According to EAM (force field), the (0001) hcp gold surface (17.0 Å thin film) has a surface energy σ of 0.78 J/m². In the lab, Au (fcc, Fm-3m) shows a mean surface energy of 1.4 J/m² (solid surface tension). At the DFT-PBE level, the (110) zincblende gallium mononitride surface (F-43m) (9.5 Å thin film) (remark: doubtful: it includes the strain energy of another functional's geometry) shows a surface energy σ of 1.82 J/m². According to DFT (LDA), the (11-20) surface of CaAlAs (P3m1) (9.9 Å film) (remark: doubtful: it includes the strain energy of another functional's geometry) has a surface energy σ of 0.91 J/m². According to DFT-PBEsol, the (11-20) surface of MgZnPI (P3m1) (8.5 Å film) has a surface energy σ of 0.30 J/m². At the PET-OMat-S (machine-learned potential) level, the (100) surface of ZrTi2N3 (C2/m) (6.5 Å film) shows a surface energy σ of 0.94 J/m². At the r2SCAN+D3(BJ) level, the (010) surface of Ga (Cmce) (19.1 Å film) (remark: doubtful: it includes the strain energy of another functional's geometry) shows a surface energy σ of 1.36 J/m². As measured, Ga (Cmce) has a mean surface energy of 0.77 J/m² (293 K). According to DFT-PBE, the (010) surface of InGaS3 (Cm) (3.8 Å film) has a surface energy σ of 0.28 J/m². According to DFT (LDA), the (110) FeAl surface (Pm-3m) (8.0 Å thin film) (remark: doubtful: it includes the strain energy of another functional's geometry) has a surface energy σ of 2.53 J/m². At the DFT-PBE level, the (11-20) surface of Li2F (P-3m1) (7.2 Å film) shows a surface energy σ of 0.43 J/m². According to DFT-PBE, the (11-20) rhombohedral AlBiO3 surface (R3c) (10.8 Å thin film) has a surface energy σ of 1.08 J/m². At the DFT-PBE level, the (100) LiNO2 surface (Imm2) (9.9 Å thin film) shows a surface energy σ of 0.03 J/m². At the PW91 level, the (10-10) zinc monoxide surface (11.2 Å thin film) (remark: doubtful: it includes the strain energy of another functional's geometry) shows a surface energy σ of 1.06 J/m². According to vdW-DF-cx, the (110) surface of rock-salt TaC (Fm-3m) (9.5 Å film) (remark: doubtful: it includes the strain energy of another functional's geometry) has a surface energy σ of 3.78 J/m². In experiments on TaC (phase not stated), the mean surface energy is 1.29 J/m² (1373 K). According to DFT-r2SCAN, the (010) surface of Ge2Sb2Se5 (Cm) (11.2 Å film) (remark: doubtful: it includes the strain energy of another functional's geometry) has a surface energy σ of 0.10 J/m². At the DFT (LDA) level, the (11-20) Bi2SrO6 surface (P-31m) (11.1 Å thin film) (remark: doubtful: it includes the strain energy of another functional's geometry) shows a surface energy σ of 1.19 J/m². At the DFT-PBEsol level, the (010) surface of Fe3Co2 (Fmmm) (5.9 Å film) shows a surface energy σ of 2.68 J/m².